DFT results

r²SCAN run on CuBa2GeSi2 in Fmmm, (111) face finished: vacuum work function = 2.67 eV
r²SCAN run on AgZn2InSe4 in I-42m, (102) surface finished: surface energy σ = 0.38 J/m²
r²SCAN run on Hf3Sr2O8 in C2/m finished: lattice thermal conductivity along the most conductive direction at 300 K (BTE, r2SCAN) = 8.55 W/m·K
HSE run on Au2BaSiS4 in I222 finished: calculated minimum direct band gap = 2.11 eV
r²SCAN run on BiLa3O7 in Cmcm finished: crystallographic density D_x = 6.96 g/cm3, decomposition energy ΔE_d (compound minus competing phases) = -62 meV/atom, cohesive energy per atom = 6.02 eV per atom
r²SCAN run on MnFe4Ge3 in Pm finished: atomic volume = 13.1 A^3/atom
Boltzmann equation in r2SCAN run on Al5Sc3O12 in Ia-3d finished: average phonon linewidth-to-frequency ratio at 300 K from the Boltzmann transport equation with r2SCAN = 2.57 %
r²SCAN run on Mn3Al5 in I4/mmm finished: crystallographic density D_x = 4.38 g/cm3, decomposition energy ΔE_d (compound minus competing phases) = 27 meV/atom, cohesive energy per atom = 3.71 eV per atom, density of states at the Fermi level = 0.38 per eV per atom
r²SCAN run on Sc2MgSi2 in P4/mbm finished: crystallographic density D_x = 3.04 g/cm3, decomposition energy ΔE_d (compound minus competing phases) = -11 meV/atom, cohesive energy per atom = 4.53 eV per atom, density of states at the Fermi level = 0.31 per eV per atom
HSE run on Mg2Ge3O8 in P4332 finished: total magnetic moment per atom = 0.00 Bohr magnetons per atom
r2SCAN+rVV10 run on Bi2Rb5Sb2 in C2/m finished: intraband plasma frequency for b-axis polarisation = 1.70 eV, c-axis plasma energy ħω_p = 0.64 eV, ω_p (maximum over directions) = 1.70 eV
Boltzmann equation in r2SCAN run on BiIn8As7 in F-43m finished: average phonon linewidth-to-frequency ratio at 300 K from the Boltzmann transport equation with r2SCAN = 1.23 %
r²SCAN run on Sc2ZnS4 in Fd-3m finished: crystallographic density D_x = 3.26 g/cm3, decomposition energy ΔE_d (compound minus competing phases) = 3 meV/atom, cohesive energy per atom = 4.90 eV per atom
r²SCAN run on CuZn3InS5 in P1 finished: crystallographic density D_x = 4.39 g/cm3, decomposition energy ΔE_d (compound minus competing phases) = 11 meV/atom, cohesive energy per atom = 3.37 eV per atom
r²SCAN run on orthorhombic GaLaO3 in Pnma, (121) face finished: surface energy σ = 1.24 J/m²
r²SCAN run on Y5Hf3N8 in R-3m finished: shear modulus of elasticity = 155 GPa, E = 374 GPa
an independent-particle absorption spectrum (r2SCAN, shifted to HSE06's gap) run on CuAg2AsO4 in P1 finished: calculated optical absorption edge minus bandgap = 0.61 eV, Δn(589 nm) = 0.387, n at 589 nm = 2.45
r2SCAN+rVV10 run on Zn2In2S5 in R3m finished: bulk modulus B = 63 GPa
r²SCAN run on Y3TeSe3 in I4132 finished: atomic volume = 29.4 A^3/atom
r²SCAN run on Ni4YbP2 in P42/mnm, (211) face, without spin polarization finished: vacuum work function = 4.14 eV
r²SCAN run on Cd5HgO6 in C2/m finished: crystallographic density D_x = 8.97 g/cm3, cohesive energy per atom = 2.99 eV per atom
optB86b-vdW run on AgSe in C2/m finished: formation enthalpy = 0.04 eV per atom
r²SCAN run on MnCu2Se4 in Imma finished: atomic volume = 19.7 A^3/atom
HSE run on TiCu3CsSe4 in P21/m finished: calculated band gap E_g = 2.25 eV
r2SCAN+rVV10, from the optical spectrum run on W3Nb2 in I4/mmm finished: free-carrier plasma energy = 7.22 eV
r²SCAN run on Nb2Sn2O7 in C2/m finished: formation enthalpy = -2.27 eV per atom
r²SCAN run on Ca2Al4Si5O18 in Cccm finished: shear modulus of elasticity = 50 GPa, E = 133 GPa
Boltzmann equation in r2SCAN run on HgY2O4 in C2/m finished: r2SCAN BTE coherent share of κ_lat at 300 K = 7.01 %, highest-to-lowest directional ratio of lattice thermal conductivity κ_l at 300 K obtained by solving the BTE with r2SCAN force constants = 1.40, 300 K lattice thermal conductivity (LTC) in the lowest-κ direction from r2SCAN Boltzmann transport calculations = 3.86 W/m·K, average phonon linewidth-to-frequency ratio at 300 K from the Boltzmann transport equation with r2SCAN = 2.23 %, average κ_L (r2SCAN, 300 K) = 4.79 W/m·K
r²SCAN run on Mg2LaP2 in P-3m1, (10-13) face finished: vacuum work function = 3.07 eV
r2SCAN, with independent particles run on Hf3AsN in Cmcm finished: extinction coefficient k of the film at 365 nm = 2.18, optical constant n of the film at a wavelength of 365 nm = 2.20
r²SCAN run on CuAl2-type Cr2B finished: crystallographic density D_x = 6.88 g/cm3, decomposition energy ΔE_d (compound minus competing phases) = 66 meV/atom, cohesive energy per atom = 4.61 eV per atom, density of states at the Fermi level = 0.71 per eV per atom [measured: density 6.53 g/cm³ (tetragonal)]
r²SCAN run on V5Ga2C3 in R-3m finished: crystallographic density D_x = 6.38 g/cm3, decomposition energy ΔE_d (compound minus competing phases) = -1 meV/atom, cohesive energy per atom = 5.78 eV per atom, density of states at the Fermi level = 0.51 per eV per atom